Task: estimate the r2SCAN+rVV10 result for wurtzite AlN:Sc with 50% cation substitution and Sc columns running along the c axis (monodomain state, Al24Sc24N48 cell at its equilibrium lattice parameters).
Answer: clamped-ion C33 318 GPa

Task: estimate the r2SCAN+rVV10 result for Ge,Ti-codoped polar orthorhombic Hf0.5Zr0.5O2 (Pca2₁) with 6.25% Ge and 6.25% Ti on the cation sites (at zero stress, single quasirandom Hf14Zr14Ge2Ti2O64 supercell without domain walls, tensor axes: 1 long axis, 3 along P (P = 0 in fluorite)).
Answer: clamped-ion C33 449 GPa